Calculated properties

Formula & Symmetry & System & Functional & Share of κ$_{lat}$ due to interband phonon tunnelling at room temperature (r2SCAN, Boltzmann equation, mass substitution on one element) [%] & Four-phonon scattering fraction for heat-carrying modes at room temperature from the Boltzmann transport equation with r2SCAN and an altered atomic mass for one element [%] & Mean free path Λ$_{50}$ at which the normalized cumulative κ$_{lat}$ reaches 0.5 (r²SCAN BTE, one element's mass modified, T = 300 K) [nm] & r2SCAN phonon thermal conductivity in the a direction at room temperature from Boltzmann transport theory with one element's mass artificially altered [W m-1 K-1] & r2SCAN lattice thermal conductivity κ$_{lat}$ in the b direction at room temperature from the Boltzmann transport equation with one element's mass altered [W m-1 K-1] & Phonon thermal conductivity in the c direction at room temperature from the BTE with r2SCAN force constants and one element assigned a different mass [W m-1 K-1] \\
\hline
IrSb$_2$ & P2$_1$/c, monoclinic & temperature: 300, mass of: Ir, mass: 95.8 & Boltzmann equation in r²SCAN, with Ir's mass set to 95.8 & 0.49 & 3.8 & 106.4 & 20.43 & 22.79 & 22.41 \\
chalcopyrite CdSnP2 & I-42d & temperature: 300, mass of: P, mass: 74.9 & Boltzmann equation in r²SCAN, with P's mass set to 74.9 & 1.02 & 11.8 & 343.2 & 12.32 & 12.32 & 12.79 \\
ZnAl2O4 spinel & Fd-3m & temperature: 300, mass of: Zn, mass: 36.6 & Boltzmann equation in r²SCAN, with Zn's mass set to 36.6 & 3.09 & 2.9 & 114.2 & 34.86 & 34.86 & 34.86 \\
CaSc$_2$O$_4$ (calcium scandium oxide) & Pnma, orthorhombic & temperature: 300, grain: 20, mass of: Sc, mass: 175.0 & Boltzmann equation in r²SCAN, with Sc's mass set to 175 & 6.57 & 6.2 & 21.6 & 3.93 & 10.47 & 3.79 \\
WMg$_3$N$_4$ & Pmn2$_1$, orthorhombic & temperature: 300, mass of: W, mass: 28.0 & Boltzmann equation in r²SCAN, with W's mass set to 28 & 0.73 & 2.8 & 134.0 & 44.95 & 40.16 & 47.82 \\
La2MgTiO6 & P21/c & temperature: 300, mass of: La, mass: 45.0 & Boltzmann equation in r²SCAN, with La's mass set to 45 & 13.33 & 7.0 & 30.9 & 6.07 & 5.05 & 5.82 \\
ZrCu$_2$Cs$_2$S$_4$ & C222, orthorhombic & temperature: 300, mass of: S, mass: 127.6 & Boltzmann equation in r²SCAN+rVV10, with S's mass set to 127.6 & 7.96 & 11.7 & 11.8 & 1.28 & 0.77 & 1.26 \\
BeZn$_3$S$_4$ & I$\bar{4}$2m, tetragonal & temperature: 300, grain: 20, mass of: Be, mass: 65.4 & Boltzmann equation in r²SCAN, with Be's mass set to 65.4 & 0.66 & 11.8 & 279.9 & 27.01 & 27.01 & 27.99 \\
orthorhombic CaHfO3 & Pnma & temperature: 300, mass of: Hf, mass: 69.7 & Boltzmann equation in r²SCAN, with Hf's mass set to 69.7 & 12.64 & 13.5 & 23.7 & 5.20 & 5.98 & 5.89 \\
Be5Te3Se2 & C2 & temperature: 300, mass of: Se, mass: 32.1 & Boltzmann equation in r²SCAN, with Se's mass set to 32.1 & 0.33 & 3.7 & 331.2 & 28.13 & 27.72 & 29.04 \\
stannite-type InZn$_2$CuS$_4$ & - & temperature: 300, mass of: S, mass: 79.0 & Boltzmann equation in r²SCAN, with S's mass set to 79 & 2.19 & 12.5 & 114.1 & 9.60 & 9.60 & 9.40 \\
AlSe (aluminium monoselenide) & R3m, rhombohedral & temperature: 300, mass of: Al, mass: 69.7 & Boltzmann equation in r²SCAN+rVV10, with Al's mass set to 69.7 & 0.16 & 10.0 & 100.4 & 26.01 & 26.01 & 1.69 \\